DFT results

With rev-vdW-DF2, we obtain for triclinic IBr3 in P-1 a mean atomic volume of 34.4 Å^3/atom.